Calculated properties

Q: What does a mean-field microkinetic model on r²SCAN+rVV10//rev-vdW-DF2 (worse than guessing on published processes) give for thermal ALD of Ru on Ru(10$\bar{1}$5) using sequential pulses of Ru(C$_{6}$H$_{6}$)(chd), O$_{2}$ and H$_{2}$ (doses: 10 Pa for 2 s then 100 Pa for 10 s then 100 Pa for 10 s, with 5 s purges, chd: 1,3-cyclohexadiene) (remark: this model missed its lab check; every site acts as a step edge in the model; the precursor already loosens a ligand as it lands; the model has no sink for the precursor's carbon, so any that stays limits growth; self-limited growth; the cycles swing, perhaps falsely, and their mean is taken)?
A: The net Ru GPC at 300 °C is 2.8 atoms/nm².